Computed values

[r2SCAN] β-Ge2Mo, point defect Ni_Ge, 1 in 18: lattice constant a = 3.299 Å, lattice constant c = 8.234 Å, doped-site bond distance d_avg, averaged over the 10 nearest neighbours = 2.662 Å, change in average atomic volume = -0.712 %